Simulation summary

r²SCAN+rVV10 run on bare W(110), reaction C11H26NSi* + H2O → C11H27NOSi + H* at a full inhibitor layer of (dimethylamino)dimethyl(octyl)silane (bound by SiMe2(nOct)(NMe2) → SiC11H26N* + CH3*; 1.3 per nm²), 1.48 nm² cell (remark: this method missed its lab check on layers' densities and losses; the reference surface relaxed to a lower form) finished: reaction energy from the separated reactants to the adsorbed products = -1.05 eV, reaction energy to the fully separated products, referenced to the separated reactants = 1.11 eV, energy of desorption of the volatile product = 2.16 eV
optB88-vdW//r²SCAN+rVV10 run on OH-terminated amorphous HfO2 (6.7 OH nm⁻²), reaction O-H* + HfCp(NMe2)3 → O-Hf(C5H5)(NMe2)2* + HNMe2 (HfCp(NMe2)3 = (cyclopentadienyl)tris(dimethylamido)hafnium) at a full inhibitor layer of acetic acid (bound by AcOH + OH* → C2H3O2* + H2O; 6.7 per nm²), less one molecule per cell,, in-plane cell area 1.19 nm² (remark: not checked against measurements; a surface atom is drawn up, over an unknown barrier; from a constrained structure, not a true saddle; one patch of a glass that a learned potential made; the inhibitors move aside, over an unknown barrier; the top may be a constrained point on the way into the layer) finished: energy of the transition state with respect to the separated reactants = 0.99 eV, transition-state destabilization by the inhibitor (positive if raised), inhibited minus uninhibited surface at their respective best sites = 2.72 eV
transition-state theory on rev-vdW-DF2//r²SCAN+rVV10 run on clean Ru(10-10), reaction Ru(EtCp)2 → Ru(EtCp)* + EtCp* (Ru(EtCp)2 = bis(ethylcyclopentadienyl)ruthenium) at a full inhibitor layer of aniline (bound by aniline → C6H6N* + ½ H2; 3.3 per nm²), lateral cell area 0.92 nm², under 10 Pa of gas (remark: not checked against measurements; crowded by its periodic images; from a constrained structure, not a true saddle; its electronic state is in doubt; r2SCAN+rVV10's magnetism here may be an artefact; the final products' energy is unknown; the inhibitors move aside, over an unknown barrier; with estimated vibrations) finished: log10 of the net turnover frequency in s⁻¹ at 150 °C, neglecting competing reactions = -56.0, log10 of the net turnover frequency in s⁻¹ at 250 °C, neglecting competing reactions = -45.5, log10 of the net turnover frequency in s⁻¹ at 350 °C, neglecting competing reactions = -38.3
r²SCAN+rVV10 run on clean (100) surface of TiN, reaction [C6H6N]* + NiCp2 → C5H5* + [C6H6N]Ni(C5H5) (NiCp2 = bis(cyclopentadienyl)nickel) at a full inhibitor layer of aniline (bound by aniline → C6H6N* + ½ H2; 4.5 per nm²), in-plane cell area 1.78 nm² (remark: not checked against measurements; a structure isn't fully relaxed; from a constrained structure, not a true saddle) finished: energy of the transition state with respect to the separated reactants = 3.80 eV
transition-state theory on rev-vdW-DF2//r²SCAN+rVV10 run on OH-terminated amorphous SiO2 (4.1 OH nm⁻²), reaction O-H* + RuCpEt(CO)2 → O-RuEt(CO)2* + CpH (RuCpEt(CO)2 = dicarbonyl(cyclopentadienyl)(ethyl)ruthenium) at a full inhibitor layer of acetic acid (bound by AcOH + OH* → C2H3O2* + H2O; 3.4 per nm²), lateral cell area 1.45 nm², under 10 Pa of gas (remark: not checked against measurements; one patch of a glass that a learned potential made; the slab has a lower form; with estimated vibrations) finished: Arrhenius activation energy referenced to the adsorbed state at 250 °C = 2.38 eV, log10(k/s⁻¹) from the adsorbed state at 250 °C = -10.9, log10 of the rate constant of the reverse reaction in s⁻¹ at 250 °C = 3.6, log10 of the reaction probability at 250 °C = -23.7
r²SCAN+rVV10 run on clean Cu(110), reaction [C6H5N]H* + Hf(NMe2)4 → [C6H5N]Hf(NMe2)3* + HNMe2 (Hf(NMe2)4 = tetrakis(dimethylamido)hafnium) at a full inhibitor layer of aniline (bound by aniline → C6H6N* + ½ H2; 3.7 per nm²), in-plane cell area 1.08 nm² (remark: not checked against measurements; a lower path may exist; an unconfirmed saddle) finished: energy of the transition state with respect to the separated reactants = 1.11 eV, energy barrier with respect to the adsorbed state = 1.90 eV